DFT results

According to r2SCAN, the (111) surface plane of barium indium nitride (Ba3InN) (space group Pm-3m) has a surface formation energy of 0.27 J m-2.
At the r2SCAN level, actinium gold silicide (AcAu3Si) (space group I4mm) shows a magnetic moment per atom of 0.00 Bohr magnetons per atom.
According to r2SCAN, Ag2AlBSe4 (space group I-4) has an ε_∞ (r2SCAN) of 7.02.
According to r2SCAN+rVV10, Ag4TeSe5 (space group I4/m) has a ΔH_f of -0.09 eV per atom.